According to DFT (r2SCAN), monoclinic La₂AlP₃ (space group C2/c, #15) has an electron band mass of 0.94 m_0.

At the r²SCAN+rVV10 level, monoclinic Y₆GeTe₂Se₃ (space group C2/m, #12) shows an yttrium 4d density of states at the Fermi energy per eV per yttrium atom of 0.65, a germanium 4s density of states at the Fermi energy per eV per germanium atom of 0.004, a germanium 4p density of states at the Fermi energy per eV per germanium atom of 0.085, a tellurium 5s density of states at the Fermi energy per eV per tellurium atom of 0.003, a tellurium 5p density of states at the Fermi energy per eV per tellurium atom of 0.074 and a selenium 4p density of states at the Fermi energy per eV per selenium atom of 0.055.

According to DFT (r2SCAN), orthorhombic Cr₂Rh₅Ge (space group Pbam, #55) has a (ρλ)_max (worst transport axis) of 24.0 ×10⁻¹⁶ Ω m² and a degree of transport spin polarisation of 4 %.

At the r²SCAN+rVV10 shifted to the HSE06 gap level, (NH4)2InF5 (space group C2/c) shows a direct optical absorption onset E_onset at 1 μm⁻¹ of 7.65 eV, a calculated optical absorption onset relative to Eg of 0.39 eV, a direct optical absorption onset E_onset at 10 μm⁻¹ of 8.20 eV, a linear absorption coefficient (direct transitions, 589 nm) of 0.00 per μm and a maximum theoretical PV efficiency for a 0.5-micrometer-thick absorber (direct absorption only) of 0.0 %.

At the DFT (r2SCAN) level, monoclinic K₃LaF₇ (space group Cm, #8) shows a 2p orbital population per F atom (occupied states) of 5.6 and a DOS-weighted average of E − EF over occupied F 2p states of -1.39 eV.

According to r²SCAN+U shifted to the HSE06 gap, tetragonal Ba₂TiMoO₆ (space group I4/mmm, #139) has an ordinary refractive index at 589 nm of 2.86 and a refractive index along the c axis at 589 nm of 3.00.

According to DFT (r2SCAN), tetragonal ZrRh₄Zn₂In (space group P4/mmm, #123) has a K0 of 186 GPa.

At the r²SCAN+rVV10 level, rhombohedral NaPaAs₂ (space group R-3m, #166) shows an effective hole mass parallel to the ab plane of 0.96 m_0 and a c-axis hole mass mh,c of 1.4 m_0.